Calculated properties

| crystal | system | theory | remark | result |
|---|---|---|---|---|
| densified amorphous SiO2 | one CO molecule, at one cell's bottleneck, in a ring of 9 Si and 9 O atoms, centred 2.12 Å from the nearest atom of the undisturbed glass, closest contact C to O 2.38 Å | transition-state theory on r2SCAN+rVV10 | not checked against measurements; the glass is a bond-switching model; uncertain by an order of magnitude or more; a real film may be far more permeable | log₁₀[P/(mol m⁻¹ s⁻¹ Pa⁻¹)] (that cell, dilute gas, 25 °C) -49.3; log₁₀[P/(mol m⁻¹ s⁻¹ Pa⁻¹)] (that cell, dilute gas, 200 °C) -37.0; log₁₀[P/(mol m⁻¹ s⁻¹ Pa⁻¹)] (that cell, dilute gas, 400 °C) -30.7; log₁₀[P/(mol m⁻¹ s⁻¹ Pa⁻¹)] (that cell, dilute gas, 900 °C) -24.3 |
| Si52N56H16 supercell representing Si-rich amorphous SiN:H with 13 at% H | one H2O molecule | transition-state theory on rev-vdW-DF2 on r2SCAN+rVV10 geometries | not checked against measurements; the glass is a bond-switching model; may hold only below about 10^4 Pa; for the intact gas, which may also react with the glass; may be too low, as a cell with no path isn't counted; uncertain by an order of magnitude or more; a real film may be far more permeable | log10 of the permeability in mol/(m s Pa) (dilute gas, 25 °C, median from one cell) -88.0 |
| amorphous SiBCN (hydrogen content 8 at.%, cell composition Si28B24N54C8H10) | one Ar atom | transition-state theory on PBE0-D3(BJ) on r2SCAN+rVV10 geometries | not checked against measurements; the glass is a bond-switching model; uncertain by an order of magnitude or more; a real film may be far more permeable | log10 P (P in mol m⁻¹ s⁻¹ Pa⁻¹, dilute gas, 200 °C, median of 5 cells) -29.8; log10 P (P in mol m⁻¹ s⁻¹ Pa⁻¹, dilute gas, 400 °C, median of 5 cells) -25.2 |
| amorphous SiOCN (hydrogen content 11 at.%, cell composition Si40O40N18C10H14) | one CH4 molecule, at one cell's bottleneck, in a ring of 8 Si, 1 C, 2 N and 5 O atoms, centred 2.04 Å from the nearest atom of the undisturbed glass, closest contact H to H 1.89 Å | transition-state theory on r2SCAN+rVV10 | not checked against measurements; the glass is a bond-switching model; uncertain by an order of magnitude or more; a real film may be far more permeable | log₁₀[P/(mol m⁻¹ s⁻¹ Pa⁻¹)] (that cell, dilute gas, 200 °C) -22.1; log₁₀[P/(mol m⁻¹ s⁻¹ Pa⁻¹)] (that cell, dilute gas, 400 °C) -20.0 |
| amorphous organosilica (SiCOH) with a quarter of its siloxane linkages replaced by Si-CH2-Si (represented by Si32C16O48H32) | one CO2 molecule, at one cell's bottleneck, in a ring of 8 Si, 2 C and 6 O atoms, centred 1.58 Å from the nearest atom of the undisturbed glass, closest contact O to H 2.32 Å | transition-state theory on r2SCAN+rVV10 | not checked against measurements; the glass is a bond-switching model; may hold only below about 10^4 Pa; uncertain by an order of magnitude or more; a real film may be far more permeable | log₁₀[P/(mol m⁻¹ s⁻¹ Pa⁻¹)] (that cell, dilute gas, 25 °C) -21.9 |
| amorphous phase of Al2SiO5 | one He atom | transition-state theory on PBE0-D3(BJ) on r2SCAN+rVV10 geometries | not checked against measurements; a learned potential made the glass; uncertain by an order of magnitude or more; a real film may be far more permeable | log10 P (P in mol m⁻¹ s⁻¹ Pa⁻¹, dilute gas, 25 °C, median of 5 cells) -29.6; log10 P (P in mol m⁻¹ s⁻¹ Pa⁻¹, dilute gas, 200 °C, median of 5 cells) -23.6; log10 P (P in mol m⁻¹ s⁻¹ Pa⁻¹, dilute gas, 400 °C, median of 5 cells) -20.5; log10 P (P in mol m⁻¹ s⁻¹ Pa⁻¹, dilute gas, 900 °C, median of 5 cells) -17.4 |
| Si40C44H60 model of a-SiC:H at 42 at% H | one Xe atom, at one cell's bottleneck, centred 1.04 Å from the nearest atom of the undisturbed glass, closest contact Xe to H 2.36 Å | transition-state theory on r2SCAN+rVV10 | not checked against measurements; the glass is a bond-switching model; the top is approximate, as no saddle converged; uncertain by an order of magnitude or more; a real film may be far more permeable | log₁₀[P/(mol m⁻¹ s⁻¹ Pa⁻¹)] (that cell, dilute gas, 25 °C) -88.2; log₁₀[P/(mol m⁻¹ s⁻¹ Pa⁻¹)] (that cell, dilute gas, 200 °C) -61.0; log₁₀[P/(mol m⁻¹ s⁻¹ Pa⁻¹)] (that cell, dilute gas, 400 °C) -47.3 |
| amorphous hydrogenated silicon nitride (SiN:H) with 20 atomic percent hydrogen (simulation cell Si44N62H26) | one CH4 molecule, at one cell's bottleneck, in a ring of 9 Si and 9 N atoms, centred 1.72 Å from the nearest atom of the undisturbed glass, closest contact H to H 1.74 Å | transition-state theory on r2SCAN+rVV10 | not checked against measurements; the glass is a bond-switching model; uncertain by an order of magnitude or more; a real film may be far more permeable | log₁₀[P/(mol m⁻¹ s⁻¹ Pa⁻¹)] (that cell, dilute gas, 25 °C) -46.8; log₁₀[P/(mol m⁻¹ s⁻¹ Pa⁻¹)] (that cell, dilute gas, 200 °C) -35.3; log₁₀[P/(mol m⁻¹ s⁻¹ Pa⁻¹)] (that cell, dilute gas, 400 °C) -29.5 |
| hydrogenated a-C containing 36 atom % H (C96H54 supercell) | one triplet O2 molecule, at one cell's bottleneck, in a ring of 26 C atoms, centred 1.43 Å from the nearest atom of the undisturbed glass, closest contact O to H 1.70 Å | transition-state theory on r2SCAN+rVV10 | not checked against measurements; the glass is a bond-switching model; the search can miss sites where the gas takes an electron or reacts; may hold only below about 10^5 Pa; uncertain by an order of magnitude or more; a real film may be far more permeable | log₁₀[P/(mol m⁻¹ s⁻¹ Pa⁻¹)] (that cell, dilute gas, 25 °C) -44.2 |
| amorphous phosphosilicate with a 1:8 phosphorus-to-silicon atom ratio (represented by Si32P4O74) | one Cl2 molecule | transition-state theory on r2SCAN+rVV10 | not checked against measurements; the glass is a bond-switching model; uncertain by an order of magnitude or more; a real film may be far more permeable; in some cells what the saddle joins is unconfirmed, or the top is approximate, as no saddle converged, or the gas only turns or shifts at the saddle | log10 P (P in mol m⁻¹ s⁻¹ Pa⁻¹, dilute gas, 25 °C, median of 5 cells) -41.5; log10 P (P in mol m⁻¹ s⁻¹ Pa⁻¹, dilute gas, 200 °C, median of 5 cells) -32.1; log10 P (P in mol m⁻¹ s⁻¹ Pa⁻¹, dilute gas, 400 °C, median of 5 cells) -27.2; log10 P (P in mol m⁻¹ s⁻¹ Pa⁻¹, dilute gas, 900 °C, median of 5 cells) -22.2 |
| hydrogen-free a-SiOC containing 9 at.% carbon (Si42C10O64 cell) | one Ne atom, at one cell's bottleneck, in a ring of 6 Si, 1 C and 5 O atoms, centred 1.73 Å from the nearest atom of the undisturbed glass, closest contact Ne to O 2.27 Å | transition-state theory on r2SCAN+rVV10 | not checked against measurements; the glass is a bond-switching model; uncertain by an order of magnitude or more; a real film may be far more permeable | log₁₀[P/(mol m⁻¹ s⁻¹ Pa⁻¹)] (that cell, dilute gas, 25 °C) -33.1; log₁₀[P/(mol m⁻¹ s⁻¹ Pa⁻¹)] (that cell, dilute gas, 200 °C) -26.1; log₁₀[P/(mol m⁻¹ s⁻¹ Pa⁻¹)] (that cell, dilute gas, 400 °C) -22.5; log₁₀[P/(mol m⁻¹ s⁻¹ Pa⁻¹)] (that cell, dilute gas, 900 °C) -18.9 |
| Si46N32C26H28 model of a-SiCN:H at 21 at% H | one NO molecule | transition-state theory on rev-vdW-DF2 on r2SCAN+rVV10 geometries | not checked against measurements; the glass is a bond-switching model; the search can miss sites where the gas takes an electron or reacts; for the intact gas, which may also react with the glass; may be too low, as a cell with no path isn't counted; uncertain by an order of magnitude or more; a real film may be far more permeable; in some cells the gas reacts beyond the saddle | log10 P (P in mol m⁻¹ s⁻¹ Pa⁻¹, dilute gas, 25 °C, median of 3 cells) -32.3; log10 P (P in mol m⁻¹ s⁻¹ Pa⁻¹, dilute gas, 200 °C, median of 3 cells) -26.2; log10 P (P in mol m⁻¹ s⁻¹ Pa⁻¹, dilute gas, 400 °C, median of 3 cells) -23.0 |
| amorphous phase of HfSiO4 | one Ar atom, at one cell's bottleneck, in a ring of 4 Hf, 2 Si and 6 O atoms, centred 2.01 Å from the nearest atom of the undisturbed glass, closest contact Ar to O 2.61 Å | transition-state theory on r2SCAN+rVV10 | not checked against measurements; a learned potential made the glass; the top is approximate, as no saddle converged; uncertain by an order of magnitude or more; a real film may be far more permeable | log₁₀[P/(mol m⁻¹ s⁻¹ Pa⁻¹)] (that cell, dilute gas, 25 °C) -38.5; log₁₀[P/(mol m⁻¹ s⁻¹ Pa⁻¹)] (that cell, dilute gas, 200 °C) -29.5; log₁₀[P/(mol m⁻¹ s⁻¹ Pa⁻¹)] (that cell, dilute gas, 400 °C) -25.0; log₁₀[P/(mol m⁻¹ s⁻¹ Pa⁻¹)] (that cell, dilute gas, 900 °C) -20.3 |
| OSG (SiCOH) with one methyl group per three Si atoms (modeled as Si30C10O55H30) | one NO molecule, at one cell's bottleneck, centred 1.66 Å from the nearest atom of the undisturbed glass, closest contact N to H 2.18 Å | transition-state theory on r2SCAN+rVV10 | not checked against measurements; the glass is a bond-switching model; the search can miss sites where the gas takes an electron or reacts; the barrier is only a lower bound for its path; the top is approximate, as no saddle converged; uncertain by an order of magnitude or more; a real film may be far more permeable | log₁₀[P/(mol m⁻¹ s⁻¹ Pa⁻¹)] (that cell, dilute gas, 25 °C) -20.0; log₁₀[P/(mol m⁻¹ s⁻¹ Pa⁻¹)] (that cell, dilute gas, 200 °C) -18.1; log₁₀[P/(mol m⁻¹ s⁻¹ Pa⁻¹)] (that cell, dilute gas, 400 °C) -17.1 |
| amorphous SiO2 with one OH group to six Si (modelled as Si36O75H6) | one H2O molecule, at one cell's bottleneck, in a ring of 7 Si and 7 O atoms, centred 1.8 Å from the nearest atom of the undisturbed glass, closest contact H to O 1.76 Å | transition-state theory on r2SCAN+rVV10 | not checked against measurements; the glass is a bond-switching model; may hold only below about 10^1 Pa; a lower path may be missing; uncertain by an order of magnitude or more; a real film may be far more permeable | log₁₀[P/(mol m⁻¹ s⁻¹ Pa⁻¹)] (that cell, dilute gas, 25 °C) -26.1 |
| porous organosilicate glass (SiCOH) with two methyl groups to three Si (modelled as Si27C18O45H54) | one Cl2 molecule | transition-state theory on r2SCAN+rVV10 | not checked against measurements; the glass is a bond-switching model; for the intact gas, which may also react with the glass; uncertain by an order of magnitude or more; a real film may be far more permeable; in some cells what the saddle joins is unconfirmed, or one of the path's saddles is unconfirmed, so the barrier may be too low, or the top is approximate, as no saddle converged, or a lower path may be missing, or the barrier is only a lower bound for its path | log10 P (P in mol m⁻¹ s⁻¹ Pa⁻¹, dilute gas, 200 °C, median of 5 cells) -12.1; log10 P (P in mol m⁻¹ s⁻¹ Pa⁻¹, dilute gas, 400 °C, median of 5 cells) -12.8 |
| B/P co-doped amorphous silica (3 B and 2 P per 14 Si, Si28B6P4O75 supercell) | one triplet O2 molecule | transition-state theory on PBE0-D3(BJ) on r2SCAN+rVV10 geometries | not checked against measurements; the glass is a bond-switching model; the search can miss sites where the gas takes an electron or reacts; uncertain by an order of magnitude or more; a real film may be far more permeable | log10 P (P in mol m⁻¹ s⁻¹ Pa⁻¹, dilute gas, 25 °C, median of 5 cells) -27.4; log10 P (P in mol m⁻¹ s⁻¹ Pa⁻¹, dilute gas, 200 °C, median of 5 cells) -22.8; log10 P (P in mol m⁻¹ s⁻¹ Pa⁻¹, dilute gas, 400 °C, median of 5 cells) -20.4; log10 P (P in mol m⁻¹ s⁻¹ Pa⁻¹, dilute gas, 900 °C, median of 5 cells) -17.9 |
| organosilicate glass (SiCOH) with one methyl group to each Si (modelled as Si22C22O33H66) | one CO molecule | transition-state theory on r2SCAN+rVV10 | not checked against measurements; the glass is a bond-switching model; may be too low, as a cell with no path isn't counted; uncertain by an order of magnitude or more; a real film may be far more permeable; in some cells a lower path may be missing, or the top is approximate, as no saddle converged, or what the saddle joins is unconfirmed | log10 P (P in mol m⁻¹ s⁻¹ Pa⁻¹, dilute gas, 25 °C, median of 4 cells) -18.0; log10 P (P in mol m⁻¹ s⁻¹ Pa⁻¹, dilute gas, 200 °C, median of 4 cells) -16.8; log10 P (P in mol m⁻¹ s⁻¹ Pa⁻¹, dilute gas, 400 °C, median of 4 cells) -16.1 |
| fluorine-doped silicate glass (SiOF) with 7 at% F (Si36F8O68 supercell) | one Cl2 molecule, at one cell's bottleneck, in a ring of 11 Si and 11 O atoms, centred 1.98 Å from the nearest atom of the undisturbed glass, closest contact Cl to F 2.76 Å | transition-state theory on r2SCAN+rVV10 | not checked against measurements; the glass is a bond-switching model; may hold only below about 10^4 Pa; uncertain by an order of magnitude or more; a real film may be far more permeable | log₁₀[P/(mol m⁻¹ s⁻¹ Pa⁻¹)] (that cell, dilute gas, 25 °C) -34.8 |
| amorphous phase of Si3N4 | one He atom | transition-state theory on PBE0-D3(BJ) on r2SCAN+rVV10 geometries | not checked against measurements; a learned potential made the glass; uncertain by an order of magnitude or more; a real film may be far more permeable | log10 P (P in mol m⁻¹ s⁻¹ Pa⁻¹, dilute gas, 25 °C, median of 5 cells) -50.2; log10 P (P in mol m⁻¹ s⁻¹ Pa⁻¹, dilute gas, 200 °C, median of 5 cells) -36.6; log10 P (P in mol m⁻¹ s⁻¹ Pa⁻¹, dilute gas, 400 °C, median of 5 cells) -29.8; log10 P (P in mol m⁻¹ s⁻¹ Pa⁻¹, dilute gas, 900 °C, median of 5 cells) -22.9 |
| amorphous HfO2 | one Kr atom | transition-state theory on rev-vdW-DF2 on r2SCAN+rVV10 geometries | not checked against measurements; a learned potential made the glass; uncertain by an order of magnitude or more; a real film may be far more permeable; in some cells the gas only turns or shifts at the saddle, or the barrier is only a lower bound for its path, or a lower path may be missing, or one of the path's saddles is unconfirmed, so the barrier may be too low | log10 P (P in mol m⁻¹ s⁻¹ Pa⁻¹, dilute gas, 25 °C, median of 5 cells) -123.0; log10 P (P in mol m⁻¹ s⁻¹ Pa⁻¹, dilute gas, 200 °C, median of 5 cells) -82.8; log10 P (P in mol m⁻¹ s⁻¹ Pa⁻¹, dilute gas, 400 °C, median of 5 cells) -62.5 |
| Si36N22C28H54 model of a-SiCN:H at 39 at% H | one NH3 molecule, at one cell's bottleneck, in a ring of 13 Si, 10 C and 3 N atoms, centred 1.84 Å from the nearest atom of the undisturbed glass, closest contact H to H 2.01 Å | transition-state theory on r2SCAN+rVV10 | not checked against measurements; the glass is a bond-switching model; uncertain by an order of magnitude or more; a real film may be far more permeable | log₁₀[P/(mol m⁻¹ s⁻¹ Pa⁻¹)] (that cell, dilute gas, 200 °C) -19.9; log₁₀[P/(mol m⁻¹ s⁻¹ Pa⁻¹)] (that cell, dilute gas, 400 °C) -18.3 |
| amorphous phase of Al2O3 | one H2O molecule, at one cell's bottleneck, centred 1.7 Å from the nearest atom of the undisturbed glass, closest contact H to O 1.87 Å | transition-state theory on r2SCAN+rVV10 | not checked against measurements; a learned potential made the glass; may hold only below about 10^-6 Pa; for the intact gas, which may also react with the glass; the gas reacts beyond the saddle; a lower path may be missing; uncertain by an order of magnitude or more; a real film may be far more permeable | log₁₀[P/(mol m⁻¹ s⁻¹ Pa⁻¹)] (that cell, dilute gas, 25 °C) -51.8 |
| amorphous phase of Ta2O5 | one Ar atom | transition-state theory on PBE0-D3(BJ) on r2SCAN+rVV10 geometries | not checked against measurements; a learned potential made the glass; uncertain by an order of magnitude or more; a real film may be far more permeable; in some cells one of the path's saddles is unconfirmed, so the barrier may be too low | log10 P (P in mol m⁻¹ s⁻¹ Pa⁻¹, dilute gas, 25 °C, median of 5 cells) -71.1; log10 P (P in mol m⁻¹ s⁻¹ Pa⁻¹, dilute gas, 200 °C, median of 5 cells) -50.1; log10 P (P in mol m⁻¹ s⁻¹ Pa⁻¹, dilute gas, 400 °C, median of 5 cells) -39.5 |